Simulation summary

Formula  Symmetry  Case  Method  Remark  Result  measured
ReMoTa2S8  #8  +2.4% biaxial strain in the (100) plane  DFT-r2SCAN  doubtful  D(E) averaged from about 0.4 eV below to about 0.4 eV above E_F 0.224 states/eV per atom  -
antiperovskite SnCo3C  #221  spins ferromagnetic  DFT (LDA)  -  computed bandgap energy 0.00 eV  -
Mn2PdO4  #55  -  PBE+U  -  average volume per atom 11.2 Å3/atom  -
BiOF  #166  -  GW (G0W0 from PBE)  -  computed minimum vertical band gap 4.207 eV  BiOF (P4/nmm): band gap 3.4 eV
Zn2Sn2SSe3  #6  at 2 GPa  DFT (LDA)  -  average electron effective mass 0.24 m_0  -
CuRu  #187  -  PET-OMat-S (machine-learned potential)  -  formation energy per atom 0.32 eV/atom  -
MnFe2Pt3Ni6  Pmm2  +3.6% biaxial strain in the (100) plane, other dimensions held  DFT-PBEsol  -  nearest-neighbor distance averaged over all atoms 2.559 angstrom; smallest first-neighbour distance of iron 2.482 angstrom; longest Fe–X distance (X = first-shell neighbor) 2.669 angstrom  -
NiPtGe2  #31  -0.5% biaxial strain in the (001) plane  WC  -  computed bandgap energy 0.00 eV  -
Ni2SiAl  #123  on the lattice of Ni2GaAl  LDA (VWN)  -  D(E) averaged from about 0.2 eV below to about 0.2 eV above E_F 0.293 states/eV per atom; average Fermi velocity 7.710 10⁵ m/s; maximum local spin moment 0.000 μB  -
MoGeSi  P21/m  +3% uniaxial strain along [100]  DFT-PBE  -  longest Ge–X distance (X = first-shell neighbor) 3.112 angstrom; ⟨ε_⊥⟩ -0.654 %  -
RuScGe  #189  -3.6% biaxial strain in the (0001) plane  DFT-PBE  -  average volume per atom 16.0 Å3/atom  -
Al2Ba3Si2  #71  -0.5% biaxial strain in the (001) plane  DFT-r2SCAN  -  D(E) averaged from about 0.2 eV below to about 0.2 eV above E_F 0.414 states/eV per atom; total energy per atom referenced to zero strain 0.501 meV/atom; mean in-plane stress (negative in compression) -0.409 GPa  -